* amorphous SiO2 with 4.1 OH per nm², reaction O-SiH(NMe2)2* → O-SiH(NMeCH2)* + HNMe2 (hydrogen transfer between ligands; following O-H* + SiH(NMe2)3 → O-SiH(NMe2)2* + HNMe2; the grafted Si is bonded to one O of the surface), 1.45 nm² cell: RPBE//r2SCAN+rVV10 (remark: not checked against measurements; one patch of a glass that a learned potential made) forward reaction barrier, E_a,fwd 2.35 eV
* Si(110):H with one Si–H bond per top-layer atom, reaction PH3 → PH2* + H* (opening one of the surface's Si-Si bonds), lateral cell area: 1.25 nm²: rev-vdW-DF2//r2SCAN+rVV10 (remark: r2SCAN+rVV10 missed its lab check on barriers) reaction barrier from the adsorbed state 1.81 eV, E_TS relative to the separated reactants 1.66 eV